With LDA, we obtain for CrBaF6 in R-3m, #166 (spins alternating (10-10) planes) a largest on-site spin moment of 1.814 μ_B.
Calculations on FrCrS2 in R-3m (spins tetrahedral) with HSE06 yield a largest on-site spin moment of 3.015 μ_B and a ΔE relative to the FM-initialised state of 67.26 meV per Cr atom.